Sc2SiGeO7 in Cm
functional: GGA-PBE
mixing enthalpy with respect to C2/m Sc2Si2O7 and C2/m Sc2Ge2O7: 5.035 meV atom⁻¹